Calculated properties

| Formula | Symmetry | Theory | Maximum on-site magnetic moment [Bohr magnetons] | Saturation magnetic polarisation Js [T] | E(lowest non-FM order) − E(FM) [meV per magnetic atom] |
|---|---|---|---|---|---|
| Cr3NaO8 | C2/m | r2SCAN+U | 2.32 | 0.00 | -5 |